With r²SCAN, we obtain for the metal atom (of those within 4 Å) whose 1s level changes most at an O vacancy (charge +2) in non-crystalline In–Ga–Zn oxide with [In]:[Ga]:[Zn] = 1:3:2 (remark: such values missed their lab check; a learned potential made the glass; some sites include a lasting rearrangement of the glass) a size of the quadrupole coupling C_Q of ⁷¹Ga (mean over 14 sites where that is Ga) of 28.4 MHz, a size of the quadrupole coupling C_Q of ⁷¹Ga (lowest of 14 sites where that is Ga) of 7.4 MHz, a size of the quadrupole coupling C_Q of ⁷¹Ga (highest of 14 sites where that is Ga) of 63.5 MHz and a scatter (1σ) of the size of the quadrupole coupling C_Q of ⁷¹Ga (over 14 sites where that is Ga) of 15.2 MHz.